Simulation summary

Calculations on the neutral strontium vacancy in Sr2Cu4GeP3 (P-4m2) (40 atoms per supercell) with r²SCAN yield a mean outward shift of the defect site's first shell of neighbours of -0.066 Å and a largest shift of a host atom of 0.155 Å. Calculations on the neutral carbon vacancy (site 2 of 5) in Zr2Nb2WC5 (Cm) (30 atoms per supercell) with r²SCAN yield a mean outward shift of the defect site's first shell of neighbours of 0.121 Å and a largest shift of a host atom of 0.172 Å. Calculations on a neutral Pd vacancy in L12 YPd3 (Pm-3m) (32-atom cell) with r²SCAN yield a mean outward shift of the defect site's first shell of neighbours of -0.018 Å and a largest shift of a host atom of 0.061 Å. With r²SCAN, we obtain for the neutral lanthanum vacancy (site 1 of 3) in La5As4Bi (R-3m) (40 atoms per supercell) a mean outward shift of the defect site's first shell of neighbours of 0.106 Å and a largest shift of a host atom of 0.123 Å. With r²SCAN, we obtain for the neutral titanium vacancy in Ti2NbTa2C5 (R-3m) (40 atoms per supercell) a mean outward shift of the defect site's first shell of neighbours of 0.073 Å and a largest shift of a host atom of 0.080 Å. With r²SCAN, we obtain for the neutral aluminum vacancy in Sc4Ag2ZnAl (R-3m) (32 atoms per supercell) (remark: doubtful: the result may have an error that comes from the set-up or the analysis) a mean outward shift of the defect site's first shell of neighbours of 0.005 Å. Calculations on a neutral Fe vacancy in FeIr6Pt (P4/mmm) (32-atom cell) with r²SCAN yield a mean outward shift of the defect site's first shell of neighbours of -0.022 Å and a largest shift of a host atom of 0.030 Å. With r²SCAN, we obtain for neutral antisite tungsten on the sodium sublattice (site 3 of 3) in Na3WO3F3 (R3) (30 atoms per supercell) a mean outward shift of the defect site's first shell of neighbours of -0.250 Å and a largest shift of a host atom of 1.010 Å. With HSE06, we obtain for the neutral lanthanum vacancy (site 1 of 4) in La4Y2O9 (Cm) (30 atoms per supercell) a mean outward shift of the defect site's first shell of neighbours of 0.244 Å and a largest shift of a host atom of 0.785 Å. With r²SCAN, we obtain for a neutral V vacancy (next to 8 V) in V7Ru (Im-3m) (32-atom cell) a mean outward shift of the defect site's first shell of neighbours of -0.095 Å and a largest shift of a host atom of 0.095 Å. Calculations on a neutral Al-on-Pt antisite in Ba2Pt6AlP (R-3m) (30-atom cell) with r²SCAN yield a mean outward shift of the defect site's first shell of neighbours of -0.040 Å and a largest shift of a host atom of 0.288 Å. With r²SCAN+D3(BJ), we obtain for neutral antisite tantalum on the tungsten sublattice (site 1 of 2) in Ta2W2S5Se3 (P3m1) (36 atoms per supercell) a mean outward shift of the defect site's first shell of neighbours of 0.029 Å and a largest shift of a host atom of 0.051 Å. With r²SCAN, we obtain for neutral antisite tungsten on the arsenic sublattice (8-fold site) in WAs2 (C2/m) (36 atoms per supercell) a mean outward shift of the defect site's first shell of neighbours of -0.030 Å and a largest shift of a host atom of 0.118 Å. Calculations on neutral antisite rhodium on the lutetium sublattice (8-fold site) in Lu5Rh3 (P63/mcm) (32 atoms per supercell) with r²SCAN yield a mean outward shift of the defect site's first shell of neighbours of -0.007 Å and a largest shift of a host atom of 0.269 Å. With r²SCAN, we obtain for neutral antisite silver on the magnesium sublattice in Ba3MgAg2 (P4/mmm) (24 atoms per supercell) a mean outward shift of the defect site's first shell of neighbours of -0.042 Å and a largest shift of a host atom of 0.092 Å. With r²SCAN, we obtain for the neutral silicon vacancy (site 4 of 7) in GeSi7C7Sn (Cm) (48 atoms per supercell) (remark: doubtful: the result may have an error that comes from the set-up or the analysis) a mean outward shift of the defect site's first shell of neighbours of 0.226 Å.